DFT results

With r²SCAN, we obtain for the PtNiAgAl3(11-20) surface [#156] (slab thickness = 5.8 Å) a surface energy of 1.4 J/m². Calculations on the (010) surface of MnFe3PtNi3 [Imm2] (9.0 Å film) with PBEsol yield a surface energy of 2.6 J/m². Calculations on the Hf5Fe4Cu(101) surface [#123] (slab thickness = 6.1 Å) with MACE-MPA-0 (machine-learned potential) yield a surface energy of 2.3 J/m². Calculations on the Ag3Cu7(101) surface [#123] (slab thickness = 8.4 Å) with PBEsol yield a surface energy of 1.6 J/m². With HSE06, we obtain for the (110) surface of Fe4CoPt2Ni [P4mm] (9.4 Å film) (remark: doubtful: it includes the strain energy of another functional's geometry) a surface energy of 2.1 J/m². With r²SCAN, we obtain for the Ta3Mo(010) surface [#71] (slab thickness = 4.6 Å) a surface energy of 2.7 J/m². With PBEsol, we obtain for the TiVAl2(110) surface [#123] (slab thickness = 9.6 Å) a surface energy of 1.9 J/m². With PBEsol, we obtain for the InSnBi(110) surface [#216] (slab thickness = 10.3 Å) a surface energy of 0.3 J/m². With optB88-vdW, we obtain for the (110) surface of Pt2ZnSi2 [C2/m] (12.4 Å film) (remark: doubtful: it includes the strain energy of another functional's geometry) a surface energy of 1.5 J/m². Calculations on the Ca3Pd2Au(110) surface [#123] (slab thickness = 4.9 Å) with r²SCAN yield a surface energy of 0.7 J/m². Calculations on the Nb8Ge(010) surface [#69] (slab thickness = 9.7 Å) with PET-OMat-S (machine-learned potential) yield a surface energy of 2.5 J/m². Calculations on the Mg2Y3In(110) surface [#123] (slab thickness = 10.6 Å) with PBEsol yield a surface energy of 1.1 J/m². With optB88-vdW, we obtain for the (100) surface of Sr5Ga2 [C2/c] (9.0 Å film) (remark: doubtful: it includes the strain energy of another functional's geometry) a surface energy of 0.5 J/m². With PBEsol, we obtain for the Ru2RhPt(110) surface [#99] (slab thickness = 5.7 Å) a surface energy of 3.0 J/m². Calculations on the B1 NpS(110) surface (slab thickness = 9.6 Å) with PBEsol yield a surface energy of 1.6 J/m². With PET-OMat-S (machine-learned potential), we obtain for the LaIrAl(10-10) surface [#189] (slab thickness = 18.3 Å) a surface energy of 1.0 J/m². Calculations on the (11-20) surface of CaLaPTe [R3m] (10.8 Å film) with LDA (remark: doubtful: it includes the strain energy of another functional's geometry) yield a surface energy of 1.1 J/m². With optB88-vdW, we obtain for the (110) surface of VFe4Pt5 [P4/mmm] (7.6 Å film) (remark: doubtful: it includes the strain energy of another functional's geometry) a surface energy of 2.6 J/m². Calculations on the ordered Mg0.8Zn0.2In(110) surface [#123] (slab thickness = 8.9 Å) with PBEsol yield a surface energy of 0.7 J/m². With LDA, we obtain for the LaYInGa(110) surface [#99] (slab thickness = 5.2 Å) (remark: doubtful: it includes the strain energy of another functional's geometry) a surface energy of 1.1 J/m². Calculations on the Ni2SnAs(001) surface [#59] (slab thickness = 19.5 Å) with r²SCAN yield a surface energy of 1.1 J/m². With r²SCAN+SOC, we obtain for the (11-20) surface of Hf2ZrVN4 [R3m] (7.9 Å film) (remark: doubtful: it includes the strain energy of another functional's geometry) a surface energy of 2.6 J/m². Calculations on the (11-20) surface of Na4BaAs2 [R-3m] (12.5 Å film) with PBEsol yield a surface energy of 0.5 J/m². Calculations on the scheelite-type LuVO4(101) surface [#88] (slab thickness = 13.5 Å) with r²SCAN+rVV10 yield a surface energy of 1.4 J/m².